Computed values

compound	case	functional	remark	thermochemical threshold energy at 0 K [eV]
the gas-phase ion-pair formation e⁻ + SeO2(OH)2 → SeO(OH)2⁺ + O⁻ + e⁻	-	ωB97M-V//ωB97X-D3(BJ)	not checked against measurements; unsure, as CCSD(T) disagrees	11.41
I-loss channel forming Mn(CO)⁻ in DEA to gaseous MnI(CO)	-	ωB97M-V//ωB97X-D3(BJ)	not checked against measurements; spin-contaminated	2.45
gas-phase dissociative ionization e⁻ + AlBr3(py) → AlBr3⁺ + pyridine + 2 e⁻	py: pyridine	PBE0-D3(BJ)//ωB97X-D3(BJ)	not checked against measurements	11.99
the gas-phase dissociative ionization e⁻ + NSi2H6 → SiH3NSiH2⁺ + H + 2 e⁻	parent molecule: disilylaminyl radical	ωB97M-V//ωB97X-D3(BJ)	not checked against measurements	10.54
gas-phase dissociative ionization e⁻ + WCp → W⁺ + Cp + 2 e⁻	-	ωB97M-V//ωB97X-D3(BJ)	not checked against measurements; a ground state's spin is unsure; a structure keeps a stray imaginary mode	10.95
dissociative electron capture by gaseous PFCl to give PCl + F⁻	-	ωB97M-V//ωB97X-D3(BJ)	not checked against measurements	1.59
the gas-phase ion-pair formation e⁻ + VH2 → VH⁺ + H⁻ + e⁻	-	CCSD(T)//ωB97X-D3(BJ)	not checked against measurements	8.78
the gas-phase dissociative ionization e⁻ + PO2I → POI + O⁺ + 2 e⁻	-	r2SCAN-D4//ωB97X-D3(BJ)	not checked against measurements	18.83
gas-phase dissociative electron attachment e⁻ + Hf(OMe)4(CO) → Hf(OMe)4⁻ + CO	-	ωB97M-V//ωB97X-D3(BJ)	not checked against measurements	0.87
gas-phase dissociative ionization e⁻ + Nb(O)Me3 → Nb(O)Me2 + CH3⁺ + 2 e⁻	-	CCSD(T)//ωB97X-D3(BJ)	not checked against measurements; some of this molecule's thresholds have a large triples correction	12.93
Cl⁺ fragment ion production via e⁻ + YCl2I → YClI + Cl⁺ + 2e⁻ in the gas phase	-	r2SCAN-D4//ωB97X-D3(BJ)	not checked against measurements	18.38
dissociative electron capture by gaseous OsO2Cl to give OsOCl + O⁻	-	ωB97M-V//ωB97X-D3(BJ)	not checked against measurements; includes a large, rough spin-orbit shift	4.27
gas-phase dissociative electron attachment e⁻ + GaMe2(tBu) → GaMe(tBu)⁻ + CH3	-	r2SCAN-D4//ωB97X-D3(BJ)	not checked against measurements	1.89
the gas-phase dissociative ionization e⁻ + InMe2(CH2Ph) → InMe2⁺ + CH2Ph + 2 e⁻	-	ωB97M-V//ωB97X-D3(BJ)	not checked against measurements	8.09
gas-phase dissociative electron attachment e⁻ + SiMe2(tBu) → SiMe2 + tBu⁻	-	r2SCAN-D4//ωB97X-D3(BJ)	not checked against measurements	2.53
the gas-phase ion-pair formation e⁻ + TaF2Cl2 → TaFCl2⁺ + F⁻ + e⁻	-	CCSD(T)//ωB97X-D3(BJ)	not checked against measurements	10.22